{"formula": "Si(100)-(2×1), with one F on each dimer atom", "case": "etch step (*Si)2(*SiF)Si• + SF6(g) → (*Si)2(*SiF)SiF + SF5(g) (the dangling bond taking F from SF6), 1.18 nm² cell", "xc": "transition-state theory on HSE06-D3(BJ)//r²SCAN+rVV10 with a CCSD(T) cluster correction", "remark": "this method missed its lab check on barriers; semilocal DFT tends to lower or remove radicals' barriers", "log10(rate/s⁻¹) per free site, from the gas at 1 Torr and 25 °C": -10.3, "log10(rate/s⁻¹) per free site, from the gas at 1 Torr and 250 °C": -4.3, "log10(rate/s⁻¹) per free site, from the gas at 1 Torr and 600 °C": -0.9, "log10 of the rate constant (s⁻¹) from the adsorbed state at 25 °C": -2.9, "log10 of the rate constant (s⁻¹) from the adsorbed state at 250 °C": 4.2}
{"formula": "SiO2(101) surface (α-cristobalite) bearing 4.9 OH/nm² as single silanols", "case": "reaction O-HfCl(OH)2* + H2O → O-Hf(OH)3* + HCl (co-reactant's ligand exchange; following O-H* + HfCl4 → O-HfCl3* + HCl and then O-HfCl3* + H2O → O-HfCl2(OH)* + HCl and then O-HfCl2(OH)* + H2O → O-HfCl(OH)2* + HCl; the grafted Hf is bonded to one O and one OH of the surface), 1.63 nm² cell", "xc": "transition-state theory on rev-vdW-DF2//r²SCAN+rVV10", "remark": "r2SCAN+rVV10 missed its lab check on barriers; the products lie above the transition state; the saddle may be that of another motion", "log10(rate/s⁻¹) per free site from the gas at 1 Torr, 100 °C": 2.1, "log10(rate/s⁻¹) per free site from the gas at 1 Torr, 200 °C": 2.2, "log10(rate/s⁻¹) per free site from the gas at 1 Torr, 300 °C": 2.3, "log10(rate/s⁻¹) per free site from the gas at 1 Torr, 400 °C": 2.4, "log10 of the rate constant in s⁻¹ from the adsorbed state at 100 °C": 4.3, "log10 of the rate constant in s⁻¹ from the adsorbed state at 200 °C": 6.0}